Calculated properties

rVV10 predicts that HfWTeS3 in Cm, monoclinic (remark: doubtful: the cell and its end members may not have kept one structure) has an enthalpy of mixing ΔH_mix from the Cm end members WHfTe4 and WHfS4 of 17.99 meV atom⁻¹.